Simulation summary

[optB88-vdW//rev-vdW-DF2] an adlayer of (CH3)3CN on Al-terminated Al3Ta(110), 1.4 nm² cell (remark: not checked against measurements; the surface itself rearranges; may be far too high, as forms that rebuild the surface were set aside): ΔEf per adsorbate at θ = 5.0 nm⁻² (ref. CH4(g), NH3(g), H2(g)) = 2.99 eV
[PBE0-D3(BJ)//ωB97X-D3(BJ)] reaction of SiCl4 with HI to form SiCl3I and HCl in the gas phase: enthalpy of reaction at 298 K = 15.7 kJ/mol
[r²SCAN] O vacancy in the vicinity of the a-InGaZnO4/a-SiO2 interface, 5.6 Å into the a-SiO2 from interface 1 (remark: one site in one model; shallow levels aren't counted): stable charge state across the a-InGaZnO4 band gap = 2 e
[r²SCAN] amorphous InGaZnO4 of low density (5.53 g/cm³), O atom (bonded to 2 In, 1 Ga and 1 Zn; 2.87 Å from the defect) at interstitial H (charge -1; as H on metal; nearest metals Ga at 1.5 Å, Ga at 2.5 Å, Ga at 2.6 Å, Zn at 3.2 Å and Ga at 3.4 Å) (remark: not checked against measurements; a learned potential made the glass; usually not the lowest form at this charge; includes a lasting rearrangement of the glass; without the cell's charged background, about 0.2 eV higher per unit of positive charge; with the core hole its sign may differ): initial-state O 1s core-level shift (CLS) from the mean O binding energy in the defect-free film = 0.36 eV, initial-state chemical shift of the O 1s XPS binding energy from the same atom's defect-free value = 0.12 eV
[optB88-vdW//r2SCAN+rVV10] bare W(110), HfI4 adsorbed on a full inhibitor layer of 3-hexyne (bound by hexyne → C6H9* + ½ H2; 3.4 per nm²), 1.48 nm² cell (remark: not checked against measurements): non-dissociative adsorption energy (negative if bound) = -0.73 eV
[r2SCAN+rVV10] wurtzite-structure Al0.75Sc0.25N with 6.25% anion-site occupancy by oxygen and 2.08% charge-compensating metal-site vacancies, (0001) film, +1% biaxial strain, one Al35Sc12N45O3 SQS (remark: not checked against measurements): a-axis lattice constant = 3.254 Å, c-axis lattice parameter = 4.951 Å
[r²SCAN] non-crystalline In–Ga–Zn oxide with [In]:[Ga]:[Zn] = 5:1:6, In atom (bonded to 6 O; 3.15 Å from the defect) at interstitial H (charge -1; as H on metal; nearest metals In at 1.9 Å, Zn at 1.9 Å, Zn at 3.0 Å, In at 3.1 Å and In at 3.3 Å) (remark: such values missed their lab check, which had only other elements; a learned potential made the glass; usually not the lowest form at this charge): indium-115 quadrupolar coupling C_Q = -182 MHz, electric-field-gradient (EFG) asymmetry η = 0.55
[GGA-PBEsol] pristine (0001) face of beta-Si3N4, band of the N-C stretch of CH2 bonded to C and N (mixed with the N-C stretch of CH3 bonded to N; skeletal bend at Si bonded to four N; the highest in wavenumber of 3 such; one mode per cell) at the reacting site after the step Hf(NEtMe)4 → Hf(NEtMe)3* + NEtMe*, in-plane cell area of 1.5 nm² (remark: not checked against measurements; the product may have lower forms; rough, from few k-points): in-plane IR intensity per cell (x + y) = 94 km/mol
[rev-vdW-DF2//r2SCAN+rVV10] non-crystalline HfO2 with 6.7 surface OH groups per square nanometer, reaction C5H13O2Si* + H* → C3H8 + C2H6O2Si* at a full inhibitor layer of trimethoxy(propyl)silane (bound by Si(nPr)(OMe)3 + H* → SiC5H13O2* + CH4O; 2.5 per nm²), A = 1.19 nm² per cell (remark: r2SCAN+rVV10 missed its lab check on layers' densities and losses; one patch of a glass that a learned potential made): energy barrier = 2.09 eV, E_rxn, adsorbed final state = -0.23 eV, ΔEr (gaseous product desorbed) = 0.11 eV, E_des of the gaseous product = 0.34 eV
[r2SCAN+rVV10] wurtzite Al0.75Sc0.25N with 8.33% B on the cation sublattice, (0001) film, +3% biaxial strain, one Al32Sc12B4N48 SQS: effective coordination of N atoms = 3.2, d_mean(N), bond length = 1.852 Å
[r2SCAN on r2SCAN+rVV10 geometries] distorted form of the adsorbate-free c-TaN(100) surface, surface Ta atom (bonded to 5 N, and to N of the adsorbate; 0.6 Å below the adsorbate-free surface's top heavy atom; one of 2 alike) beside intact adsorbed SiMe2(NMe2)2, adsorbed at an areal density of 0.65/nm² (remark: the thin slab distorts; the surface is metastable, as it has a lower form; partly dissociated, with a bond stretched by over 18%): Bader charge on Ta in the ground state = 1.85 e, q_Bader(Ta) with the core hole (hole charge included) = 1.33 e, initial-state Ta 4f7/2 CLS range over like atoms (max − min) = 0.05 eV
[RPBE-D3//r2SCAN+rVV10] BuNH2 adsorbed on Si0.5Ge0.5(100)-(2×1), with one H on each dimer atom, coverage 0.82 per nm², intact (remark: not checked against measurements; one random arrangement of the alloy): energy of adsorption, negative when adsorption is favorable = -0.38 eV
[transition-state theory on ωB97M-V//r2SCAN+rVV10] non-crystalline SiO2 with 4.1 surface OH groups per square nanometer, reaction O-H* + Ru(acac)2(CO)2 → O-Ru(acac)(CO)2* + Hacac (Ru(acac)2(CO)2 = bis(acetylacetonato)dicarbonylruthenium) at a full inhibitor layer of bis(dimethylamino)dimethylsilane (bound by SiMe2(NMe2)2 + H* → SiC4H12N* + C2H7N; 2.1 per nm²), cell footprint 1.45 nm², gas pressure set to 10 Pa (remark: not checked against measurements; a structure isn't fully relaxed; from a constrained structure, not a true saddle; one patch of a glass that a learned potential made; the slab has a lower form; the top may be a constrained point on the way into the layer; with estimated vibrations): log10 of the net turnover frequency in s⁻¹ at 150 °C, neglecting competing reactions = -18.9, log10 of the net turnover frequency in s⁻¹ at 250 °C, neglecting competing reactions = -16.1, log10 of the net turnover frequency in s⁻¹ at 350 °C, neglecting competing reactions = -14.1
[r2SCAN+rVV10] bare InP(110) following fluorine adsorption, 1.4 × 10¹⁴ cm⁻² F added, reaction HF(g) → F(surface) + 1/2 H2(g), surface area of 1.47 nm² per cell (remark: this method missed its lab check on metals): mean energy change of the reaction on going from zero to this coverage = -0.31 eV
[transition-state theory on RPBE with r2SCAN+rVV10's prefactor] isolated Mo adatom on Cu(100) whose top layer contains Al at a fraction of 1/4 (remark: not checked against measurements; the added element's arrangement is assumed; the prefactor is assumed, and may be tenfold off): atomic exchange rate per path, adatom with surface atom, at 25 °C = 55000 s⁻¹, atomic exchange rate per path, adatom with surface atom, at 100 °C = 2e+06 s⁻¹, atomic exchange rate per path, adatom with surface atom, at 250 °C = 1.1e+08 s⁻¹, atomic exchange rate per path, adatom with surface atom, at 400 °C = 1.1e+09 s⁻¹
[r²SCAN] Si2N2O (disilicon dinitride oxide) (space group Cmc21, no. 36), B–vacancy complex (B_Si–V_O), charge -1, atom: B with 3 N at 1.49 to 1.50 Å, part of the defect (remark: the vacancy's electrons may be shared out unevenly): ground-state Bader charge of B = 2.21 e